Simulation summary

With PET-OMat-S (machine-learned potential), we obtain for Ti6CN5 (C2/m) (+1.5% biaxial strain in the (001) plane) a total energy per atom referenced to zero strain of 7.341 meV atom⁻¹ and an avg. in-plane stress (+ = tension) of 7.848 GPa. With revPBE, we obtain for LaH3 (Fm-3m) (-0.5% uniaxial strain along [110]) a total energy per atom referenced to zero strain of 0.043 meV atom⁻¹ and a tension-positive uniaxial stress of -0.272 GPa. With MACE-MPA-0 (machine-learned potential), we obtain for cubic perovskite CsPbF3 (+0.5% uniaxial strain along [111]) a total energy per atom referenced to zero strain of 0.055 meV atom⁻¹ and a tension-positive uniaxial stress of 0.147 GPa. Calculations on a sheet of Ge2SSe (+2.4% biaxial strain in its plane) with PBE yield a total energy per atom referenced to zero strain of 6.267 meV atom⁻¹ and a mean in-plane stress (σ_xx + σ_yy)/2 (negative in compression) of 1.017 N/m. With PET-OMat-S (machine-learned potential), we obtain for Sr3CdFe2O6 (C2/m) (-1.6% biaxial strain in the (100) plane) a total energy per atom referenced to zero strain of 4.445 meV atom⁻¹ and an avg. in-plane stress (+ = tension) of -3.079 GPa. Calculations on Hf3S3Te2Se (P31m) (+1% uniaxial strain along [11-20]) with PBE+D3(BJ) yield a total energy per atom referenced to zero strain of 0.631 meV atom⁻¹ and a tension-positive uniaxial stress of 0.961 GPa. Calculations on V2NbTa2C5 (Cm) (+2.4% shear strain between [100] and [010]) with PET-MAD-S 1.6 (machine-learned potential) yield a total energy per atom referenced to zero strain of 3.999 meV atom⁻¹ and a tangential stress of 5.232 GPa. Calculations on hexagonal La2O3 (-1.6% biaxial strain in the (0001) plane) with PBEsol yield a total energy per atom referenced to zero strain of 6.484 meV atom⁻¹ and an avg. in-plane stress (+ = tension) of -4.028 GPa. With PBE+D3, we obtain for InTe (C2/m) (+1.5% biaxial strain in the (001) plane) (remark: doubtful: it relaxed to a cell whose proportions differ from the given one's by over 8%) a total energy per atom referenced to zero strain of 2.164 meV atom⁻¹ and an avg. in-plane stress (+ = tension) of 0.694 GPa. Calculations on ζ-Nb4C3 (-0.5% uniaxial strain along [11-20]) with MEAM (force field) (remark: doubtful: the cells may differ in a second way, such as a distortion that only some of them made, so their differences needn't come from the stated change) yield a total energy per atom referenced to zero strain of -0.106 meV atom⁻¹ and a tension-positive uniaxial stress of -1.486 GPa. Calculations on HfPtSe4 (P2/m) (+1.5% uniaxial strain along [001], other dimensions held) with MACE-MPA-0+D3(BJ) (machine-learned potential) yield a total energy per atom referenced to zero strain of 1.252 meV atom⁻¹ and a tension-positive uniaxial stress of 1.155 GPa. With EAM (force field), we obtain for MoFe2Al (I4/mmm) (+1.5% biaxial strain in the (001) plane) (remark: doubtful) a total energy per atom referenced to zero strain of 3.148 meV atom⁻¹ and an avg. in-plane stress (+ = tension) of 2.444 GPa. With PET-MAD-S 1.6 (machine-learned potential), we obtain for Pb2F2ClBr (P4mm) (-1.5% uniaxial strain along [100]) a total energy per atom referenced to zero strain of 0.723 meV atom⁻¹ and a tension-positive uniaxial stress of -0.731 GPa. Calculations on a sheet of WHfTe4 (+0.5% biaxial strain in its plane) with MACE-MPA-0 (machine-learned potential) yield a total energy per atom referenced to zero strain of 0.386 meV atom⁻¹ and a mean in-plane stress (σ_xx + σ_yy)/2 (negative in compression) of 0.317 N/m. With r2SCAN, we obtain for InBN2 (Cm) (+1% uniaxial strain along [010]) a total energy per atom referenced to zero strain of 1.661 meV atom⁻¹ and a tension-positive uniaxial stress of 4.917 GPa. Calculations on SrCeO3 (P3m1) (-3% biaxial strain in the (0001) plane) with SevenNet-0 (machine-learned potential) yield a total energy per atom referenced to zero strain of 20.70 meV atom⁻¹ and an avg. in-plane stress (+ = tension) of -7.330 GPa. Calculations on GaAl7As8 (C2/m) (-2.25% uniaxial strain along [100]) with PET-OMAD-S (machine-learned potential) yield a total energy per atom referenced to zero strain of 3.650 meV atom⁻¹ and a tension-positive uniaxial stress of -3.033 GPa. With rigid-ion Morse (force field), we obtain for MgZn5O6 (Cm) (+1.2% uniaxial strain along [100]) a total energy per atom referenced to zero strain of 0.531 meV atom⁻¹ and a tension-positive uniaxial stress of 1.221 GPa. With MACE-MPA-0 (machine-learned potential), we obtain for La2Ni2In (P4/mbm) (+1.12% shear strain between [100] and [001]) a total energy per atom referenced to zero strain of 0.307 meV atom⁻¹ and a tangential stress of 0.387 GPa. Calculations on HgBr2 (P4_2/nmc) (-1% biaxial strain in the (001) plane) with PET-MAD-S 1.6+D3(BJ) (machine-learned potential) yield a total energy per atom referenced to zero strain of 0.488 meV atom⁻¹ and an avg. in-plane stress (+ = tension) of -0.230 GPa. With PBE, we obtain for Ge2Sb2Te5 (Cm) (+2% uniaxial strain along [001]) a total energy per atom referenced to zero strain of 1.891 meV atom⁻¹ and a tension-positive uniaxial stress of 0.909 GPa. Calculations on TiVGeSi3 (C2) (+1.6% uniaxial strain along [001]) with PET-MAD-S 1.6 (machine-learned potential) yield a total energy per atom referenced to zero strain of 3.508 meV atom⁻¹ and a tension-positive uniaxial stress of 5.052 GPa. Calculations on LaSc2S4I (P4/mmm) (-2% uniaxial strain along [100]) with PET-OMAD-S (machine-learned potential) yield a total energy per atom referenced to zero strain of 1.445 meV atom⁻¹ and a tension-positive uniaxial stress of -0.700 GPa. With PET-OMAD-S (machine-learned potential), we obtain for InGa3Al2N6 (R3) (+1.5% biaxial strain in the (0001) plane) a total energy per atom referenced to zero strain of 6.166 meV atom⁻¹ and an avg. in-plane stress (+ = tension) of 5.487 GPa. With SevenNet-0 (machine-learned potential), we obtain for Ba3Ti2SnO9 (Cmmm) (+1.12% shear strain between [010] and [100]) a total energy per atom referenced to zero strain of 0.459 meV atom⁻¹ and a tangential stress of 0.963 GPa. With r2SCAN, we obtain for pseudocubic CdIn2Se4 (+1% biaxial strain in the (001) plane, other dimensions held) a total energy per atom referenced to zero strain of 1.269 meV atom⁻¹ and an avg. in-plane stress (+ = tension) of 0.780 GPa. Calculations on alpha-quartz SiO2 (P3_121) (+1% biaxial strain in the (0001) plane) with PBE+D3(BJ) yield a total energy per atom referenced to zero strain of 0.565 meV atom⁻¹ and an avg. in-plane stress (+ = tension) of 0.852 GPa. Calculations on wurtzite InAs (-2% uniaxial strain along [1-100]) with GFN1-xTB (tight binding) yield a total energy per atom referenced to zero strain of 1.517 meV atom⁻¹ and a tension-positive uniaxial stress of -0.861 GPa. With PET-MAD-S 1.6 (machine-learned potential), we obtain for a sheet of CdZnCl4 (+2% biaxial strain in its plane) a total energy per atom referenced to zero strain of 4.822 meV atom⁻¹ and a mean in-plane stress (σ_xx + σ_yy)/2 (negative in compression) of 0.937 N/m. Calculations on fluorite-type CoSi2 (Fm-3m) (+0.8% biaxial strain in the (001) plane) with PET-MAD-S 1.6 (machine-learned potential) yield a total energy per atom referenced to zero strain of 0.542 meV atom⁻¹ and an avg. in-plane stress (+ = tension) of 1.184 GPa. Calculations on β-GaAlO3 (+1.5% biaxial strain in the (001) plane) with PBEsol yield a total energy per atom referenced to zero strain of 4.805 meV atom⁻¹. Calculations on Hf4ZrCN4 (Imm2) (-2.4% biaxial strain in the (001) plane, other dimensions held) with MACE-MPA-0 (machine-learned potential) yield a total energy per atom referenced to zero strain of 30.86 meV atom⁻¹ and an avg. in-plane stress (+ = tension) of -18.55 GPa.